Simulation summary

| Compound | Symmetry | System | Theory | Cell volume per atom [Å³ per atom] |
|---|---|---|---|---|
| TaCoRh intermetallic | C2/m, no. 12 | -0.5% biaxial strain parallel to (001) | hybrid DFT (HSE06) | 13.5 |